DFT results

HSE06@PBE predicts that the (110) surface of rutile GeO2 (P42/mnm) (9.4 Å film) has an E_vac − E_CBM of 5.97 eV. LDA predicts that a sheet of WMoS4 (Pm) (2 layers) (remark: doubtful) has an E_vac − E_CBM of 4.41 eV. PBE+D3(BJ) predicts that an ultrathin sheet of ordered BiSbSe1.5S0.5Te (Pm) (1 layer) (remark: doubtful) has an E_vac − E_CBM of 4.60 eV. PBE gives a LaH2F(11-20) slab (P6/mmm) (4.1 Å film) an E_vac − E_CBM of 1.48 eV. HSE06 predicts that a Si3GeSn2(11-20) slab (P3m1) (8.4 Å film, hydrogen-capped) has an E_vac − E_CBM of 3.25 eV. HSE06@PBE predicts that a CsO3Cl(100) slab (Pmn2_1) (13.1 Å film) has an E_vac − E_CBM of 0.82 eV. PBEsol predicts that the (100) surface of TiSnO4 (Pmn21) (4.6 Å film) has an E_vac − E_CBM of 4.67 eV. HSE06 gives a (010) slab of TiO2 (titanium dioxide) (Pnma) (7.5 Å film) an E_vac − E_CBM of 3.88 eV. When TiO2 (phase not stated) is measured, the electron affinity is 4.1 eV. LDA gives a thin film exposing the (110) face of PbS (lead sulfide) (about 8 Å thick, with Sn for the outermost Pb) an E_vac − E_CBM of 4.13 eV. PBE+rVV10L predicts that the (110) surface of K2BrI (P4/mmm) (8.9 Å film) has an E_vac − E_CBM of 2.05 eV. PBE gives a zinc-blende Si0.5Ge0.5(110) slab (7.9 Å film, hydrogen-capped) an E_vac − E_CBM of 3.35 eV. PBEsol gives the (11-20) surface of PbHCl (P63/mmc) (5.9 Å film) an E_vac − E_CBM of 3.64 eV. PBE gives an ultrathin sheet of MnPtS4 (P2/m) (2 layers) an E_vac − E_CBM of 5.55 eV. PBE predicts that an ordered Ge0.5Si0.5O2(010) slab (Pc) (14.3 Å film) has an E_vac − E_CBM of 5.16 eV. LDA gives the (010) surface of CdZnSe2 (Pmc21) (21.6 Å film) an E_vac − E_CBM of 4.56 eV. LDA predicts that the (11-20) surface of CaMg2Bi2 (P-3m1) (7.2 Å film) has an E_vac − E_CBM of 4.12 eV. WC predicts that a thin film exposing the (11-20) face of SrCd2Sb2 (about 9 Å thick) has an E_vac − E_CBM of 3.28 eV. HSE06@PBE gives a sheet of Mo2S3Te (remark: doubtful) an E_vac − E_CBM of 4.18 eV. HSE06 gives the (100) surface of GaAl4P5 (I-4m2) (3.9 Å film) an E_vac − E_CBM of 3.47 eV. PBEsol predicts that the (010) surface of MgPbS2 (Pmmn) (17.1 Å film) has an E_vac − E_CBM of 3.16 eV. PBE gives a tetragonal silver gallium sulfide(110) slab (4.1 Å film) an E_vac − E_CBM of 3.84 eV. r2SCAN gives the (11-20) surface of CdHgSTe (R3m) (8.7 Å film) an E_vac − E_CBM of 4.37 eV. LDA gives an ultrathin sheet of ordered Bi2S1.5Te1.5 (C2/m) (1 layer) an E_vac − E_CBM of 5.21 eV. PBE predicts that the (110) surface of SiSn (F-43m) (4.3 Å film, hydrogen-capped) has an E_vac − E_CBM of 3.12 eV.